InSnF5 [Immm, orthorhombic], -1.5% biaxial strain in the (001) plane by DD-RSH-CAM → calculated band gap 4.69 eV
Rb2BaThSe4 [P2/m] by DD-PBE0 → calculated band gap 3.29 eV
MnAlSn [Pnma], -0.8% biaxial strain in the (001) plane by HSE06 → calculated band gap 1.82 eV
KNaCdTe2 [I-4m2, tetragonal] by GW (G0W0 from r2SCAN) → calculated band gap 2.12 eV
PbSiTeO6 [P312, trigonal] by HSE06 → calculated band gap 3.77 eV
zinc blende GaSb [F-43m, cubic], +1.6% biaxial strain in the (111) plane by SCAN0 → calculated band gap 1.08 eV; vs lab value: unstrained GaSb (F-43m): band gap 0.73 eV (298 K)
Ru2GaAl [P4/mmm], on the lattice of Co2GaAl by HSE06 → calculated band gap 0.00 eV
In4Al3P6As [Cm, monoclinic], on the lattice of In4Al3P6Sb by PBEsol → calculated band gap 1.17 eV
As2Se3 [P-3m1, trigonal], +0.8% biaxial strain in the (0001) plane by HSE06+D3 → calculated band gap 0.89 eV; vs lab value: unstrained As2Se3 (amorphous): optical gap 1.7 eV (optical absorption edge)
MgSc2CAs [P4/mmm, tetragonal] by HSE06 → calculated band gap 0.00 eV
TlCdRhCl6 [P312, trigonal], -1% biaxial strain in the (10-10) plane by HSE06 → calculated band gap 3.24 eV
CdPbSe2 [Pmc21, orthorhombic] by HSE12s → calculated band gap 1.97 eV
Sr2Ag2S2Se [C2/m] by HSE06 → calculated band gap 1.96 eV
Ge3SnC4 [P-6m2, hexagonal] by HSE06 → calculated band gap 1.46 eV
AgAlSiSe4 [I-4, tetragonal], +2% uniaxial strain along [001], other dimensions held by HSE06 → calculated band gap 2.83 eV
SrInF5 [P-1] by HLE17 → calculated band gap 4.50 eV